DFT results

[r2SCAN meta-GGA] Ag7HgAl4 (P1), close pair (remark: doubtful: the reference from which the result counts may be unsound): interaction energy of the pair (negative for attraction) = 0.120 eV
[r2SCAN meta-GGA] Ge5Si (P-6m2), Al substitutional on Si, 1 in every 8 substituted: lattice constant a = 3.970 Å, lattice constant c = 19.67 Å, mean distance from the doped site to its 4 nearest neighbours = 2.446 Å, change in volume per atom = 0.442 %
[HSE06 hybrid DFT] ordered Mg0.5Zn0.5S (Cm): calculated band gap = 3.93 eV
[HSE06 hybrid DFT] Ag2In2GeO6 (C2/m): calculated widest gap near the Fermi level = 1.960 eV, calculated gap between filled and empty levels = 1.960 eV
[r2SCAN+SOC] Mo3Nb2Ta(101) slab (P4/mmm), t_film = 9.1 Å: density of states within about 0.2 eV of the Fermi level = 0.828 states/eV per atom
[rVV10] ordered Ga0.5Al0.5Te0.375Se0.625 (P3m1), Sb substitutional on Te (site 1 of 3), 1 in every 9 substituted: substitution energy = 1.16 eV
[PET-OMat-S (machine-learned potential)] CoNi2Cu (P4/mmm): elastic constant C44 = 118.3 GPa, Poisson's ratio (Hill average) = 0.300, longitudinal speed of sound in a polycrystal = 5.687 km/s, transverse speed of sound in a polycrystal = 3.038 km/s, elastic Debye temperature = 454.1 K
[r2SCAN-L] Cd4S4Se3Zn3 (R3m), Br substitutional on S (site 3 of 4), 1 in every 12 substituted (remark: doubtful: it includes the strain energy of another functional's geometry): substitution energy = 1.07 eV
[optPBE-vdW] ordered Mg0.125Zn0.875Se0.125Te0.875 (Pmm2): mean electron mass = 0.09 electron masses
[r2SCAN meta-GGA] MgSn5Te6 (C2/m): lattice constant a = 7.728 Å, lattice constant b = 13.39 Å, lattice constant c = 7.743 Å, density = 6.084 g/cm³, mean distance to the nearest neighbour = 3.086 Å, β of the conventional cell = 109.5 °
[BEEF-vdW] Ta2Al (I41/amd) (remark: doubtful: the average over energy may be far from the value at the Fermi level itself, and can even change the other way): density of states within about 0.4 eV of the Fermi level = 0.519 states/eV per atom
[HSE06 hybrid DFT] Cs2H6InNa (Fm-3m), Ba substitutional on Cs, 1 in every 8 substituted: calculated widest gap near the Fermi level = 2.033 eV, calculated gap between filled and empty levels = 0.000 eV
[r2SCAN+rVV10] As4Cu2Fe2Sr3 (P-3m1): density of states within about 0.4 eV of the Fermi level = 0.366 states/eV per atom, spin polarisation near the Fermi level = -23.43 %, largest spin moment on one atom = 3.255 μB
[DFT (PBEsol)] CuLi5O4 (C2/m), Cd substitutional on Cu, 1 in every 7 substituted: substitution energy = 0.75 eV
[HSE06 hybrid DFT] MgHgS2 (R-3m), (11-20) surface, 5.9 Å film: surface energy = 0.32 J/m²
[HSE06 hybrid DFT] Ge3HfN8Si2 (R3m), neutral N vacancy (next to 2 Ge and 2 Si), relative to the pure elements, supercell of 28 atoms (remark: doubtful: it includes the strain energy of another functional's geometry): defect formation energy = 3.56 eV